First-principles data

We ran r2SCAN on Bi1 Cs3 S4 in R3c, no. 161 and found that its formation energy is -0.94 eV/atom.

When C3 O3 Rb2 in P6̄2m, no. 189 is calculated with r2SCAN, the calculated band gap is 3.21 eV.

When F6 Pb2 Sn1 in Aem2, no. 39 is calculated with r2SCAN, of the electrons alone, at long wavelengths, the birefringence is 0.055 and the refractive index is 1.857.

We ran r2SCAN on NbO2Br in P21/m and found that its electron effective mass is 0.74 m_e.

When La1 O9 P3 in C2/m, no. 12 is calculated with r2SCAN, the magnetic moment is 0.00 μB/atom.

We ran r2SCAN on B1 Ga1 H4 in R3m, no. 160 and found that its magnetic moment is 0.00 μB/atom.

We ran r2SCAN on Ac2 Cd1 Se5 Tl2 in P3m1, no. 156 and found that its magnetic moment is 0.00 μB/atom.

As measured, ThSi2 (I41/amd) has a formation enthalpy of -42 kcal/mol (Cc (tetragonal, α), 298 K). When α-ThSi₂ is calculated with r2SCAN, the formation energy is -0.61 eV/atom.

When Be2 Na2 O3 in C2/m, no. 12 (temperature: 300) is calculated with Boltzmann equation in PET-MAD, on a structure that the potential relaxed and DFT didn't, the share of the lattice thermal conductivity that is tunnelling between modes at 300 K by the Boltzmann equation in a learned potential is 4 %, the share of the heat-carrying phonons' scattering that is by four-phonon collisions at 300 K by the Boltzmann equation in a learned potential is 10 % and the free path beyond which half of the heat is carried at 300 K by the Boltzmann equation in a learned potential is 9.3 nm.

We ran HSE06 on As1 Br2 Li5 Se4 in Amm2, no. 38 and found that its volume is 22.7 Å³/atom.

When PrTiN2 in Pmmn is calculated with r2SCAN, the formation energy is -1.69 eV/atom.

We ran r2SCAN on Mg1 Pd1 Sb1 in P6₃mc, no. 186 and found that its magnetic moment is 0.00 μB/atom.

When S3 Se1 Sn1 Sr3 in R3m, no. 160 is calculated with a calculation of effective masses (r2SCAN on HSE06's structure, without spin-orbit coupling), the mean hole mass is 0.25 mₑ, the density-of-states mass of the electrons is 0.78 mₑ, the electron mass in the lightest direction is 0.39 mₑ, the electron mass in the heaviest direction is 0.59 mₑ, the electrons' distance to the next band at their edge is 0.11 eV and the density-of-states mass of the holes is 0.23 mₑ.

We ran r2SCAN on Os1 S1 Se1 in Pmn2₁, no. 31 and found that its electronic permittivity is 16.76, its lowest optical vibration at Γ is 116 cm⁻¹, its highest vibration at Γ, with the longitudinal shift is 433 cm⁻¹ and its polar coupling factor 1/ε∞ − 1/ε0 is 0.0156.

We ran r2SCAN+rVV10 on In10 Rb3 in I4/mmm, no. 139 and found that its volume is 33.0 Å³/atom.

When F3 I2 Na1 O4 in C2/m, no. 12 is calculated with HSE06, the calculated least direct gap is 5.10 eV and the density is 4.02 g/cm³.